CsGaBiH (space group P3m1, no. 156) by r²SCAN+rVV10 => formation energy -0.36 eV per atom
CaLaPuO6 (space group P-31c, no. 163) by r²SCAN+U => formation energy -3.00 eV per atom